{"compound": "CaRuIrSi2", "space_group": "I-4m2", "system": "(100) surface, 6.2 Å film", "method": "rev-vdW-DF2", "DOS near EF (about ±0.2 eV) [states/eV per atom]": 0.658}
{"compound": "Zr3AlN", "system": "(110) slab, thickness ≈ 10 Å, In substituted for the outermost Al", "method": "PBEsol", "DOS near EF (about ±0.2 eV) [states/eV per atom]": 0.867}
{"compound": "IrSn4", "space_group": "Ccce", "system": "(010) surface plane, slab thickness = 17.2 Å", "method": "PBEsol", "remark": "doubtful", "DOS near EF (about ±0.2 eV) [states/eV per atom]": 0.447}
{"compound": "Ti3TaAl2C2", "space_group": "P3m1", "system": "(11-20) surface plane, slab thickness = 4.6 Å", "method": "HSE06", "DOS near EF (about ±0.2 eV) [states/eV per atom]": 0.446}
{"compound": "Sc2Pt2Ga", "system": "(100) film, about 8 Å thick (on the ordered crystal's own axes), with Al for the outermost Ga", "method": "HSE06", "DOS near EF (about ±0.2 eV) [states/eV per atom]": 0.532}
{"compound": "Ni3N", "space_group": "P6322", "system": "(11-20) surface, 6.8 Å film", "method": "PBEsol", "DOS near EF (about ±0.2 eV) [states/eV per atom]": 0.767}
{"compound": "Ti3MnPd4", "space_group": "P4/mmm", "system": "(110) surface plane, slab thickness = 10.9 Å", "method": "WC", "DOS near EF (about ±0.2 eV) [states/eV per atom]": 0.808, "spin polarization P close to the Fermi level [%]": -19.25, "maximum spin magnetic moment on a single atom [Bohr magnetons]": 2.393}
{"compound": "Sc5CoAg4", "space_group": "P4/mmm", "method": "r²SCAN", "DOS near EF (about ±0.2 eV) [states/eV per atom]": 0.704, "spin polarization P close to the Fermi level [%]": 5.21, "maximum spin magnetic moment on a single atom [Bohr magnetons]": 1.453}
{"compound": "TaNbSn", "space_group": "I4mm", "system": "(100) surface plane, slab thickness = 7.0 Å", "method": "HSE06", "DOS near EF (about ±0.2 eV) [states/eV per atom]": 0.607}
{"compound": "Ru4CuAl5", "space_group": "P4/mmm", "system": "(110) surface, 8.5 Å film", "method": "BEEF-vdW", "DOS near EF (about ±0.2 eV) [states/eV per atom]": 0.676}
{"compound": "CaRhGeSi2", "space_group": "I4mm", "system": "(100) surface plane, slab thickness = 4.2 Å", "method": "SCAN+rVV10", "remark": "doubtful", "DOS near EF (about ±0.2 eV) [states/eV per atom]": 0.498}
{"compound": "ZrFe4Si2", "space_group": "P42/mnm", "system": "(100) surface plane, slab thickness = 10.3 Å", "method": "HSE06", "DOS near EF (about ±0.2 eV) [states/eV per atom]": 0.353, "spin polarization P close to the Fermi level [%]": -8.22, "maximum spin magnetic moment on a single atom [Bohr magnetons]": 3.100}
{"compound": "Y2CuAl3", "space_group": "Cm", "system": "(010) surface plane, slab thickness = 11.1 Å", "method": "r2SCAN+SOC", "remark": "doubtful", "DOS near EF (about ±0.2 eV) [states/eV per atom]": 0.626}
{"compound": "Y3PtAu2In3", "space_group": "P-62m", "system": "(10-10) surface, 19.9 Å film", "method": "LDA", "remark": "doubtful", "DOS near EF (about ±0.2 eV) [states/eV per atom]": 0.663}
{"compound": "Ti2Ru5Al3", "space_group": "P2/m", "system": "(110) surface, 5.5 Å film", "method": "PBEsol", "DOS near EF (about ±0.2 eV) [states/eV per atom]": 0.790}
{"compound": "MgSc2O", "space_group": "R3m", "system": "(11-20) surface, 8.0 Å film", "method": "r2SCAN+D3(BJ)", "DOS near EF (about ±0.2 eV) [states/eV per atom]": 0.863}